Calculated properties

Within DFT (PBEsol), Mg2Ge2N3Cl3 (space group R3) (+3.6% biaxial strain in the (10-10) plane, other dimensions held) is found to have an electron effective mass of 0.34 electron masses.
Within LAK, Ag3Se2Tl (space group C2/m, no. 12) (biaxial ε∥ = -2.4%, (001) plane) (remark: doubtful) is found to have a hole mass (harmonic mean over directions) of 0.429 m_e.
Within r2SCAN meta-GGA, HgNb (space group Pmma, no. 51) (lattice parameters set to NbRh values) is found to have a density of states within about 0.2 eV of the Fermi level of 0.679 states/eV per atom and a mean Fermi velocity of 3.871 10⁵ m/s.
Within DFT-LDA, a sheet of TlGaSSe is found to have a computed smallest direct gap of 0.466 eV.
Within HSE06@PBE, a 2D sheet of PtSe4Sn (both in-plane lattice constants changed by +2%) is found to have an ionization energy of 6.07 eV.
VN (space group P63/mmc) (+1% biaxial strain in the (0001) plane) was studied in r2SCAN meta-GGA, where its density of states within about 0.2 eV of the Fermi level equals 0.345 states/eV per atom, its mean Fermi velocity equals 2.871 10⁵ m/s, its energy relative to the unstrained cell equals 3.867 meV/atom and its mean in-plane stress, positive in tension equals 7.511 GPa.
Within PET-MAD-S 1.6 (machine-learned potential), MoSi3Ti3W2 (space group I4mm, no. 107) is found to have a lowest optical phonon at the zone centre (negative if imaginary) of 66.27 cm⁻¹.
Within PET-OMat-S (machine-learned potential), Tl5Sb4Bi (space group Cm) is found to have a formation energy of 0.15 eV per atom.
Within DFT-LDA, AuCSr2 (space group Cmcm, no. 63) is found to have a formation energy of 0.17 eV per atom.
In the lab, unstrained ClCs (Pm-3m) shows a band gap of 8.3 eV. Within GW (G₀W₀@PBE), α-ClCs (biaxial ε∥ = +1.5%, (111) plane) is found to have a computed band gap of 7.82 eV.
When unstrained HfO2 (monoclinic, P21/c) is measured, the band gap is 5.7 eV. Within HSE06@PBE, monoclinic HfO2 (space group P21/c) (+1.5% biaxial strain in the (100) plane) is found to have a computed band gap of 5.79 eV.
Within r2SCAN meta-GGA, LiSrZrNbO6 (space group F-43m) is found to have a density of 4.689 g/cm³, a mean distance to the nearest neighbour of 2.163 Å, a lattice constant a of 8.096 Å and a mean distance from the Li site to its 12 nearest neighbours of 2.863 Å.
HfO6Pb2Ti (space group I4mm, no. 107) (under biaxial strain of +2% in the (100) plane, other dimensions fixed) was studied in GLLB-SC, where its computed band gap equals 3.94 eV.
Within DFT (PBEsol), HfO7Sr3Ti (space group I4mm, no. 107) (uniaxially strained by -2.4% along [100]) is found to have a computed band gap of 1.90 eV.
Within DFT (PBEsol), GePd3Pt3Si2 (space group P-62m, no. 189) (biaxial ε∥ = +2.4%, (0001) plane) is found to have a computed band gap of 0.00 eV.
C2Hf3N2Zr (space group C2/m, no. 12) (biaxial ε∥ = -1.2%, (001) plane) was studied in DFT (PBE), where its density of states within about 0.2 eV of the Fermi level equals 0.240 states/eV per atom, its energy relative to the unstrained cell equals 6.383 meV/atom and its mean in-plane stress, positive in tension equals -6.984 GPa.